r2SCANh predicts that gallium niobate (GaNbO$_{4}$) (F-43m, no. 216) (uniaxial strain ε = -0.75% along [110]) has a calculated direct gap E$_{g}$,dir of 6.417 eV. mTASK predicts that Zr$_{3}$SSe$_{5}$ (P3m1, no. 156) (+1% isotropic strain within the (0001) plane) has a calculated direct gap E$_{g}$,dir of 1.789 eV.